Computed values

crystal & symmetry & method & volume per atom [Å3/atom] \\
\hline
Pb4SeS3 & Pm-3m & PBEsol & 27.7 \\